Ga$_2$TiF$_8$ in No. 12 was studied in r2SCAN+U, where its density of states effective mass for electrons equals 20 m_e, its effective density of states in the conduction band at 300 K equals 2.3e+21 per cm³, its splitting between the lowest and second-lowest conduction bands equals 0.00 eV, its hole effective mass m$_h$* equals 1.5 m_e, its m$_h$* (DOS) equals 2.6 m_e and its N$_V$ (300 K) equals 1.1e+20 per cm³. Within r2SCAN+U, NiMnSc$_2$O$_6$ in No. 14 is found to have a density of states effective mass for electrons of 5.0 m_e, an effective density of states in the conduction band at 300 K of 2.8e+20 per cm³, a separation between the lowest conduction band and the next one of the same spin of 0.00 eV, an E$_{CBM}$(opposite spin) − E$_{CBM}$ of 0.65 eV, a hole effective mass m$_h$* of 2.1 m_e and a m$_h$* (DOS) of 2.4 m_e. RbAl(NH2)4 in P4/n was studied in r2SCAN+rVV10, where its density of states effective mass for electrons equals 0.42 m_e, its effective density of states in the conduction band at 300 K equals 6.9e+18 per cm³, its splitting between the lowest and second-lowest conduction bands equals 1.58 eV, its hole effective mass m$_h$* equals 4.2 m_e, its m$_h$* (DOS) equals 6.0 m_e and its N$_V$ (300 K) equals 3.7e+20 per cm³. C$_2$H$_6$NO$_4$RbS$_2$ in No. 14 was studied in r2SCAN+rVV10, where its density of states effective mass for electrons equals 0.60 m_e, its effective density of states in the conduction band at 300 K equals 1.2e+19 per cm³, its splitting between the lowest and second-lowest conduction bands equals 0.53 eV, its hole effective mass m$_h$* equals 25 m_e, its m$_h$* (DOS) equals 18 m_e and its N$_V$ (300 K) equals 1.9e+21 per cm³. Within r2SCAN+U, Rb$_2$MnTeO$_6$ in No. 163 is found to have a density of states effective mass for electrons of 11 m_e, an effective density of states in the conduction band at 300 K of 8.9e+20 per cm³, a separation between the lowest conduction band and the next one of the same spin of 0.00 eV, a hole effective mass m$_h$* of 11 m_e, a m$_h$* (DOS) of 11 m_e and a N$_V$ (300 K) of 8.7e+20 per cm³. Sr$_3$P$_2$O$_2$S$_6$ in No. 164 was studied in r2SCAN, where its density of states effective mass for electrons equals 0.59 m_e, its effective density of states in the conduction band at 300 K equals 1.1e+19 per cm³, its splitting between the lowest and second-lowest conduction bands equals 0.97 eV, its hole effective mass m$_h$* equals 0.79 m_e, its m$_h$* (DOS) equals 1.3 m_e and its N$_V$ (300 K) equals 3.6e+19 per cm³. Within r2SCAN, Sn$_3$(P$_2$O$_7$)$_2$ in No. 14 is found to have a density of states effective mass for electrons of 7.2 m_e, an effective density of states in the conduction band at 300 K of 4.8e+20 per cm³, a splitting between the lowest and second-lowest conduction bands of 0.00 eV, a hole effective mass m$_h$* of 7.1 m_e, a m$_h$* (DOS) of 7.7 m_e and a N$_V$ (300 K) of 5.4e+20 per cm³. Within r2SCAN+U, Li2MgVF6 in R3 is found to have a density of states effective mass for electrons of 0.38 m_e, an effective density of states in the conduction band at 300 K of 6e+18 per cm³, a separation between the lowest conduction band and the next one of the same spin of 0.87 eV, an E$_{CBM}$(opposite spin) − E$_{CBM}$ of 0.37 eV, a m$_h$* (DOS) of 41 m_e and a N$_V$ (300 K) of 6.6e+21 per cm³.